At the PBEsol level, the (1 1 0) facet of HfTiFeIr (#216) (4.4 Å thick film) shows a density of states within about 0.2 eV of the Fermi level of 0.889 states/eV per atom and a largest spin moment on one atom of 0.000 μB.
According to r²SCAN, the (1 0 0) facet of SrLa4Pt4 (#87) (9.5 Å thick film) has a density of states within about 0.2 eV of the Fermi level of 0.636 states/eV per atom.
At the PBEsol level, the (1 0 0) facet of Ni5Ga2Sb (#139) (5.6 Å thick film) shows a density of states within about 0.2 eV of the Fermi level of 0.757 states/eV per atom.
According to r²SCAN+rVV10+SOC, Ta8Mo (#139) has a density of states within about 0.2 eV of the Fermi level of 1.179 states/eV per atom.
At the HSE06 level, the (10-10) facet of TiCu2Al (#194) (7.1 Å thick film) shows a density of states within about 0.2 eV of the Fermi level of 0.394 states/eV per atom.
According to HSE06, a (010)-oriented film of Ba4Ag2N (~12 Å thick, indexed on the ordered crystal's axes, outermost Ba replaced by Pb) has a density of states within about 0.2 eV of the Fermi level of 0.527 states/eV per atom.
According to HSEsol, the (100) surface of Sc6CN2 (C2/m) (20.6 Å film) has a density of states within about 0.2 eV of the Fermi level of 0.467 states/eV per atom.
At the r²SCAN level, a (10-10)-oriented film of La6In2Sb (thickness t ≈ 8 Å (ordered-cell indices)) shows a density of states within about 0.2 eV of the Fermi level of 1.629 states/eV per atom.
At the r²SCAN level, Mn2CoAl (#99) shows a density of states within about 0.2 eV of the Fermi level of 0.554 states/eV per atom, a mean Fermi velocity of 3.245 10⁵ m/s, a spin polarisation near the Fermi level of -19.01 % and a largest spin moment on one atom of 3.398 μB.
According to PBEsol, the (110) surface of Mg8La (I4/mmm) (6.8 Å film) has a density of states within about 0.2 eV of the Fermi level of 0.590 states/eV per atom.
According to PBEsol, the (1 0 0) facet of ZrS (#129) (8.9 Å thick film) has a density of states within about 0.2 eV of the Fermi level of 0.655 states/eV per atom.
According to LDA, V4W5 (#139) has a density of states within about 0.2 eV of the Fermi level of 0.711 states/eV per atom.
At the mBEEF level, the (0 1 0) facet of PdCu4 (#12) (5.5 Å thick film) (remark: doubtful) shows a density of states within about 0.2 eV of the Fermi level of 0.399 states/eV per atom.
According to WC, HfMoAs (#189) has a density of states within about 0.2 eV of the Fermi level of 0.387 states/eV per atom.
According to mBEEF, CuGaTe2 (#156) has a density of states within about 0.2 eV of the Fermi level of 0.181 states/eV per atom and a mean Fermi velocity of 2.947 10⁵ m/s.
At the MS0 level, MoCr4 (I4/m) shows a density of states within about 0.2 eV of the Fermi level of 0.609 states/eV per atom.